{"compound": "a-SiO2 with a surface OH coverage of 4.1 per nm²", "system": "reaction O-[C4H12NSi]* + Hf(NO3)4 → O-Hf(NO3)3* + [C4H12NSi]NO3 at a full inhibitor layer of bis(dimethylamino)dimethylsilane (bound by SiMe2(NMe2)2 + H* → SiC4H12N* + C2H7N; 2.1 per nm²), less one molecule per cell,, 1.45 nm² cell", "method": "r²SCAN+rVV10", "remark": "one patch of a glass that a learned potential made; the reference layer relaxed to a lower form; the slab has a lower form", "shorter reacting Si-O distance at the transition state [Å]": 2.06, "reacting Si-O distance at the transition state (longer of two) [Å]": 2.12, "rTS(Hf–O), shortest of 3 reacting contacts [Å]": 2.26, "reacting Hf-O distance at the transition state, longest of 3 [Å]": 2.35}